Formula  System  Functional  Remark  Result
ML MoSSe (Se side down)/TiC (100)  -  r2SCAN+rVV10  -  unrelaxed work of separation W_sep 0.446 J/m²; interlayer distance 3.209 Å; contact work function 4.682 eV; vacuum level change (sheet-covered minus bare surface) 0.633 eV
film of crystalline PdTc on amorphous Al2O3, interfacial oxygen 2 nm⁻²  -  r²SCAN  a learned potential made the glass  vacuum work function of the electrode cleaved from the insulator 5.371 eV; unrelaxed work of separation 1.742 J/m²
Mo3Ta on amorphous Al2O3  -  r²SCAN  a learned potential made the glass; this method failed a lab check: effective work function on HfO₂  EWF 3.948 eV
SrCN2 (01-12) grown on AlAs (110)  -  r2SCAN+rVV10  -  work of separation 1.15 J/m²; shortest film–substrate distance 2.04 Å; interface dipole Δ -3.16 eV
P63/mmc Mg3BN3(10-10) on Pnma SrV2O6(101)  -  r2SCAN+rVV10 with HSE06 band edges  -  valence band offset ΔEv (positive if lower in SrV2O6) 2.87 eV; conduction band offset ΔEc (positive if lower in SrV2O6) 1.24 eV
crystalline OsTa on amorphous Al2O3  -  r²SCAN  a learned potential made the glass  vacuum work function of the electrode cleaved from the insulator 4.549 eV; unrelaxed work of separation 3.190 J/m²
ScAs on a 6H-SiC (000-1) substrate  -  r²SCAN  -  interface energy 2.09 J/m²
substitutional P on the Ge site at the GaAs/Ge(001) interface  1.55×10¹⁴ per cm²  r²SCAN  -  total energy with the impurity replacing Ge in the interior of Ge minus that with it at the main interface site 0.18 eV; ΔE (substituting for Ge in Ge atomic layer 7, with respect to the main interfacial site) 0.17 eV; energy for Ge-site substitution in the third atomic layer of Ge with respect to the main interfacial site 0.17 eV; energy for Ge-site substitution in the second atomic layer of Ge with respect to the main interfacial site 0.00 eV; E(Ge site, 1st atomic layer of Ge) − E(main interface site) 0.47 eV
Lu2Ti2O7 (110) grown on CsCl (110)  -  r2SCAN+rVV10  -  work of separation 0.53 J/m²; shortest film–substrate distance 2.61 Å; interface dipole Δ 0.30 eV
amorphous La2Si2O7 on 3C-SiC  -  r²SCAN  a learned potential made the glass; this method failed its lab check  dielectric film density 4.480 g/cm3; insulator ε∞ 3.163
ML GaTe/Cd (0001)  -  r2SCAN+rVV10  -  unrelaxed work of separation W_sep 0.349 J/m²; interlayer distance 3.47 Å; contact work function 3.935 eV; vacuum level change (sheet-covered minus bare surface) -0.092 eV
ML PtSe2/CoSi2 (110)  -  r2SCAN+rVV10  -  unrelaxed work of separation W_sep 0.935 J/m²; interlayer distance 2.368 Å; contact work function 5.052 eV; vacuum level change (sheet-covered minus bare surface) -0.121 eV
NiSi2 on a ZnO (000-1) substrate  -  r2SCAN with HSE06 band edges  this method failed its lab check  φBn 0.08 eV; φBp 2.42 eV
P63/mmc Ti3AlC2(0001) on Fm-3m Li2Se(111)  -  r2SCAN+rVV10  -  shortest film–substrate distance 2.64 Å; interface dipole Δ 3.00 eV
K3AuO (110)/FeP2 (010) heterointerface  -  r2SCAN+rVV10 with HSE06 band edges  -  valence band offset ΔEv (positive if lower in FeP2) 0.64 eV; conduction band offset ΔEc (positive if lower in FeP2) 0.44 eV
Pt3Co on amorphous Al2O3  -  r²SCAN  a learned potential made the glass; this method failed a lab check: effective work function on HfO₂  EWF 5.105 eV